Simulation summary

CsRb2OsO4 in I-4m2; DFT-r2SCAN; electron DOS effective mass: 6.1 m₀; effective density of states at the conduction band edge at room temperature: 3.7e+20 cm^-3; separation between the lowest conduction band and the next one of the same spin: 0.21 eV; effective mass of a hole (m*h): 28 m₀; hole DOS mass mdh: 19 m₀; Nv at room temperature: 2.2e+21 cm^-3
Tm2Sn2O7 (thulium stannate) in Fd-3m; DFT-r2SCAN; electron DOS effective mass: 0.35 m₀; effective density of states at the conduction band edge at room temperature: 5.2e+18 cm^-3; energy distance from the lowest conduction band to the next: 1.84 eV; effective mass of a hole (m*h): 1.8 m₀; hole DOS mass mdh: 4.5 m₀; Nv at room temperature: 2.4e+20 cm^-3
AgBiTe2 (silver bismuth ditelluride) in R-3m; HSE06+SOC; electron DOS effective mass: 0.69 m₀; effective density of states at the conduction band edge at room temperature: 1.4e+19 cm^-3; effective mass of a hole (m*h): 0.19 m₀; hole DOS mass mdh: 0.87 m₀; Nv at room temperature: 2e+19 cm^-3
(ClO2)NbF6 in Pmmn; r2SCAN+rVV10; electron DOS effective mass: 17 m₀; effective density of states at the conduction band edge at room temperature: 1.8e+21 cm^-3; energy distance from the lowest conduction band to the next: 0.00 eV; effective mass of a hole (m*h): 3.7 m₀; hole DOS mass mdh: 8.2 m₀; Nv at room temperature: 5.9e+20 cm^-3
YBi2PuO8 in C2/m; DFT-r2SCAN; electron DOS effective mass: 16 m₀; effective density of states at the conduction band edge at room temperature: 1.6e+21 cm^-3; separation between the lowest conduction band and the next one of the same spin: 0.00 eV; effective mass of a hole (m*h): 2.0 m₀; hole DOS mass mdh: 3.3 m₀; Nv at room temperature: 1.5e+20 cm^-3
ZnAuF5 in P-1; DFT-r2SCAN; electron DOS effective mass: 5.0 m₀; effective density of states at the conduction band edge at room temperature: 2.8e+20 cm^-3; energy distance from the lowest conduction band to the next: 3.99 eV; effective mass of a hole (m*h): 2.2 m₀; hole DOS mass mdh: 3.2 m₀; Nv at room temperature: 1.5e+20 cm^-3
RbAuZrTe3 in P21/m; r2SCAN+rVV10; electron DOS effective mass: 0.89 m₀; effective density of states at the conduction band edge at room temperature: 2.1e+19 cm^-3; energy distance from the lowest conduction band to the next: 0.10 eV; effective mass of a hole (m*h): 0.44 m₀; hole DOS mass mdh: 0.82 m₀; Nv at room temperature: 1.9e+19 cm^-3
BaTaSbS6 in P312; r2SCAN+rVV10; electron DOS effective mass: 0.42 m₀; effective density of states at the conduction band edge at room temperature: 6.9e+18 cm^-3; energy distance from the lowest conduction band to the next: 1.80 eV; effective mass of a hole (m*h): 1.7 m₀; hole DOS mass mdh: 3.3 m₀; Nv at room temperature: 1.5e+20 cm^-3
Sr3Fe2Ge3O12 in Ia-3d; r2SCAN+U; electron DOS effective mass: 3.8 m₀; effective density of states at the conduction band edge at room temperature: 1.9e+20 cm^-3; separation between the lowest conduction band and the next one of the same spin: 0.00 eV; effective mass of a hole (m*h): 23 m₀; hole DOS mass mdh: 16 m₀; Nv at room temperature: 1.6e+21 cm^-3
CoF2 in Fm-3m; r2SCAN+U; electron DOS effective mass: 5.6 m₀; effective density of states at the conduction band edge at room temperature: 3.3e+20 cm^-3; separation between the lowest conduction band and the next one of the same spin: 0.02 eV; effective mass of a hole (m*h): 9.1 m₀; hole DOS mass mdh: 18 m₀; Nv at room temperature: 2e+21 cm^-3
K3Au3Bi2 in R-3m; r2SCAN+rVV10; electron DOS effective mass: 0.41 m₀; effective density of states at the conduction band edge at room temperature: 6.6e+18 cm^-3; energy distance from the lowest conduction band to the next: 0.79 eV; effective mass of a hole (m*h): 0.51 m₀; hole DOS mass mdh: 1.7 m₀; Nv at room temperature: 5.7e+19 cm^-3
GaCrS3 in Pnma; DFT-r2SCAN; electron DOS effective mass: 8.3 m₀; effective density of states at the conduction band edge at room temperature: 6e+20 cm^-3; separation between the lowest conduction band and the next one of the same spin: 0.00 eV; effective mass of a hole (m*h): 2.4 m₀; hole DOS mass mdh: 5.3 m₀; Nv at room temperature: 3.1e+20 cm^-3